Calculated properties

We ran vdW-DF-C09 on lanthanum cobalt tin oxide (La2CoSnO6) (space group P4/mmm) (at 6 GPa) (remark: doubtful: the k-mesh, or the interpolation on it, may be too coarse) and found that its DOS near E_F (about ±0.2 eV) is 0.169 states/eV per atom and its spin polarisation of the electronic states near the Fermi level is -20.56 %. When zirconium tantalum niobium nitride (Zr2TaNbN4) (space group Pmm2) (-1% biaxial strain in the (001) plane) is calculated with LDA, the DOS near E_F (about ±0.2 eV) is 0.323 states/eV per atom.